Simulation summary

CaTi2O4 (space group I41/a)
functional: r2SCAN+U
energy above hull: 72 meV/atom
density: 3.75 g/cm³

PaMnPbO₆ (space group C2)
functional: HSE06
computed least direct gap: 2.86 eV
computed band gap with spin-orbit coupling: 2.77 eV

Sc6Rh5Au (space group Cmmm)
functional: r2SCAN
states at Fermi level with spin-orbit coupling: 0.50 per eV per atom

Cd₂EuSb₂ (space group P3̄m1)
functional: r2SCAN+rVV10
states at the Fermi level: 0.068 per eV per atom